{"formula": "gas-phase dissociative electron attachment e⁻ + LaH(OEt)2 → La(OEt)2 + H⁻", "xc": "PBE0-D3(BJ)//ωB97X-D3(BJ)", "remark": "not checked against measurements", "thermodynamic threshold (T = 0 K) [eV]": 2.06}